DFT (PBEsol) gives Zr₂TaGe₂(100) surface (space group P4/mbm, #127) (film 6.9 angstroms in thickness) a surface energy of 2.55 J/m². DFT (r2SCAN) gives Cs2NaLiTe2 (space group P-4m2) a lattice constant a of 5.223 Å and a lattice constant c of 8.440 Å. optB86b-vdW gives an Au_Mn center in MnAl (manganese aluminum) (space group Pm3̄m, #221) (substitution level 1/16) (remark: doubtful: it includes the strain energy of another functional's geometry) a substitution energy of -0.07 eV. r2SCAN+rVV10 predicts that Sr₄Ag₃AuBi₄ (space group P4̄3m, #215) has a formation energy of -0.68 eV per atom.